Calculated properties

According to r2SCAN+U, Mg2MoNbO6 in R3 (absolute temperature 600 K) has a cutoff frequency for 50% of the phonon heat transport in 100 nm grains of 92 cm^-1 and a cutoff frequency for 90% of the phonon heat transport in 100 nm grains of 208 cm^-1.
At the r2SCAN+rVV10 level, BaLiSb in P6_3/mmc (absolute temperature 600 K) shows a cutoff frequency for 50% of the phonon heat transport in 100 nm grains of 54 cm^-1 and a cutoff frequency for 90% of the phonon heat transport in 100 nm grains of 87 cm^-1.
At the r²SCAN level, Al5CuSe8 in P-42m (absolute temperature 300 K) shows a cutoff frequency for 50% of the phonon heat transport in 100 nm grains of 53 cm^-1 and a cutoff frequency for 90% of the phonon heat transport in 100 nm grains of 119 cm^-1.
At the r²SCAN level, B5BaKO9 in P2_1/c (absolute temperature 600 K) shows a cutoff frequency for 50% of the phonon heat transport in 100 nm grains of 68 cm^-1 and a cutoff frequency for 90% of the phonon heat transport in 100 nm grains of 685 cm^-1.